| compound | case | method | remark | mean Sn–O_ligand bond distance [angstrom] | mean Sn–O(hydroxido) bond length [angstrom] | ⟨r(Sn–OH2)⟩ [angstrom] | number of hydrogen bonds donated to outer-sphere water molecules | number of HOH···solute hydrogen bonds from the outer waters |
|---|---|---|---|---|---|---|---|---|
| neutral complex [Sn(NO3)(OH)(H2O)] in water | roughly pyramidal, with the ion at the apex, singlet, ligand bound by 2 O; ligand, in any protonation state: nitrate | B3LYP-D4/C-PCM with 12 explicit outer waters | a species may have a lower form | 2.617 | 2.076 | 2.263 | 3 | 3 |